At the HSE06 level, N on O's site next to interstitial H in rhombohedral LaAlO3 (R-3c) (in its lowest form at each charge) (remark: rough, as the host's stress is far from linear; the pair may not be bound; a charge isn't stable at this strain; not checked against measurements) shows a ΔE_form (-1% strain, uniaxial stress ∥ [100], q = -2, E_F at VBM, most stable orientation) of -165 meV.